{"formula": "amorphous HfO2 with 6.7 OH per nm²", "case": "reaction HCOOH → O2CH* + H* (by O-H scission), 1.19 nm² cell", "xc": "ωB97M-V//r2SCAN+rVV10", "remark": "r2SCAN+rVV10 missed its lab check on barriers; one patch of a glass that a learned potential made; the saddle may be that of another motion", "activation barrier (from the adsorbed state) [eV]": 0.44, "transition-state energy (relative to the separated reactants) [eV]": -0.75}
{"formula": "fully strained (unrelaxed in-plane) epitaxial Os layer on Cu(111)", "xc": "r2SCAN+rVV10", "biaxial misfit strain (positive if stretched) (against its own hcp (0001)) [%]": -7.8}